Simulation summary

| Crystal | Space group | Case | Theory | Electron effective mass [m₀] |
|---|---|---|---|---|
| tetragonal SnMg<sub>2</sub>SiAs<sub>4</sub> | I-4 | -1% (100) biaxial strain | BLYP+D3(BJ) | 0.11 |